DFT results

1. FeBaSi4O10 [P4/ncc]: HSEsol unit-cell parameter a 7.492 Å, length of lattice vector c 16.108 Å [lab value: a = 7.495, c = 16.05 Å (gillespite, X-ray diffraction)]